Calculations on orthorhombic ZrSi2C3 in Imm2 (ε_[010] = +1.5%, uniaxial) with PET-OMAD-S (machine-learned potential) yield an atomic volume of 12.1 Å³ per atom.

Calculations on cubic AgSnSb in F-43m with r2SCAN (remark: without LO-TO splitting) yield a highest Γ-point phonon frequency of 104 1/cm.

With r2SCAN+D3(BJ), we obtain for rhombohedral zinc thioaluminate in R-3m (remark: doubtful) a unit-cell edge length c of 36.28 Å.

Calculations on tetragonal BaAl2Se4 in I422 with PBEsol yield a formation energy per atom of -1.28 eV/atom.

With r2SCAN, we obtain for tetragonal MgIr4Zn2Ga in P4/mmm an atomic volume of 13.8 Å³ per atom.

With r2SCAN+D3(BJ)-ATM, we obtain for rhombohedral LuCuO2 in R-3m a formation energy per atom of -2.59 eV/atom.

Calculations on orthorhombic GaAl7N8 in Cmmm (-1% (001) biaxial strain) with r2SCAN yield a min. optical phonon freq. at Γ (imag. as negative) of 198.8 1/cm, a κ_l,avg (300 K) of 40.80 W/(m K) and an average κ_L at 300 K (isotopically pure) of 41.04 W/(m K).

With PBEsol, we obtain for tetragonal Zr4AuGe in I422 a formation energy per atom of -0.57 eV/atom.

Calculations on trigonal InGa3Te3Se in P3m1 (+1.5% (0001) biaxial strain) with PET-OMat-S+D3(BJ) (machine-learned potential) (remark: without LO-TO splitting) yield a highest Γ-point phonon frequency of 274 1/cm.

With r2SCAN, we obtain for tetragonal Y2SiSe in P4/mmm a formation energy per atom of -1.53 eV/atom.

With PET-OMAD-S (machine-learned potential), we obtain for orthorhombic Ba6SrCa2Zn3 in Cmm2 a formation energy per atom of -0.06 eV/atom.

Calculations on TiCuAl2 in Fm-3m with PBEsol yield a C44 of 44.33 GPa and a Poisson's ratio (Hill) of 0.400.

With PBEsol+D3(BJ), we obtain for rhombohedral barium hexafluorostannate in R-3m a computed bandgap of 5.10 eV.

Calculations on cubic MgZnGe in F-43m with HSE06 yield an atomic volume of 18.9 Å³ per atom.

Calculations on cubic copper(I) tetracyanoborate in P-43m (+1.2% (111) biaxial strain) with r2SCAN+D3(BJ) (remark: without LO-TO splitting) yield a highest Γ-point phonon frequency of 2318 1/cm.

Calculations on trigonal CaCu2P2 in P-3m1 with r2SCAN yield a formation energy per atom of -0.58 eV/atom.